formula  space group  method  remark  result
Ga6RhY  No. 123  r2SCAN  -  real part of the dielectric function at 633 nm -0.88; ε″(633 nm) 25
Tb3NS3  Pnma  r2SCAN shifted to the HSE06 gap  -  refractive index n (λ → ∞) 2.52; clamped-ion dielectric permittivity ε(∞) 6.33; refractive index at a wavelength of 589 nm 2.68; birefringence Δn at long wavelengths 0.016; Δn at 589 nm 0.018; photon energy at which the direct absorption coefficient reaches 1 μm⁻¹ 2.76 eV
ordered SrMg0.5Zn1.5Ge2  No. 115  r2SCAN  -  bulk resistivity times mean free path along the axis where the product is largest 143 ×10⁻¹⁶ Ω m²
TlAsF6  No. 148  r2SCAN shifted to the HSE06 gap  -  refractive index n (λ → ∞) 1.58; clamped-ion dielectric permittivity ε(∞) 2.48; refractive index at a wavelength of 589 nm 1.59; birefringence Δn at long wavelengths 0.009; Δn at 589 nm 0.010; Abbe no. 50
HoNaS2  No. 166  r2SCAN  4f levels left out  calculated smallest direct band-gap energy Eg,dir 3.53 eV
Sc3Ca  No. 187  r2SCAN  -  g(EF) 0.77 per eV per atom
K4H5PO16S3  No. 1  r2SCAN  -  C24 -7.0 GPa; C25 0.0 GPa; C26 -2.7 GPa; C34 -5.0 GPa; C35 -3.3 GPa; C36 -1.3 GPa
Sn4Pb3S8  No. 12  r2SCAN+rVV10  -  shortest Sn–S distance 2.59 Å; shortest Pb–S distance 2.91 Å
PuMgCsS3  No. 63  HSE06  -  calculated VBM–CBM gap 3.1 eV
Zn4Ni5Nb  No. 123  r2SCAN  -  niobium electric field gradient (Vzz) -4.14 ×10²¹ V/m²; asymmetry parameter of the electric field gradient at Nb 0.00; absolute value of eQV_zz/h at the niobium nucleus 32.0 MHz; frequency of the uppermost Nb NQR line 5.34 MHz
ThCa6Te8  No. 225  r2SCAN+rVV10  -  heat of formation -1.8 eV atom⁻¹
KSrInBr6  P-31c  r2SCAN+rVV10  -  potassium 3p occupation number per atom 6.0; occupied K 3p band centre relative to the VBM -11.67 eV; indium 5s occupation number per atom 0.9; occupied In 5s band centre relative to the VBM -5.30 eV; indium 5p occupation number per atom 1.5; bromine 4p occupation number per atom 5.6